Simulation summary

crystal; space group; system; theory; remark; largest spin moment on one atom [μB]; observed
GaAlTe₂; -; Si substituting for Ga in a sheet, in-plane biaxial strain ε = -0.8%, substitution fraction 1/9; PBEsol; -; 0.065; -
Fe2O3; R-3c; (10-11) surface, 7.8 Å film; PBEsol; doubtful; 2.255; -
chromium tantalate; Cmmm, no. 65; (010) facet, 6.6 Å thick film; PBEsol; -; 2.764; -
M'-yttrium tantalate; P2/c, no. 13; neutral Ta on the Y site, supercell size: 24 atoms; PBE; -; 0.903; -
Li4PbSe2I2; P4/mmm; Te substituting for I (8-fold site), 1 in 8; PBE; -; 0.067; -
rutile-type nickel fluoride; -; ε_biaxial = -0.8%, strain plane (001); r2SCAN+rVV10; -; 1.698; unstrained NiF2 (tetragonal, P42/mnm): ordered moment = 2 μB (for Ni, 23 K)
rubidium hydride; I4/mmm, no. 139; neutral Rb vacancy, (001)-oriented, in-plane biaxial strain of -2%, supercell size 32 atoms; PBEsol; -; 0.025; -
TiCl3; -; sheet; r2SCAN; -; 0.811; -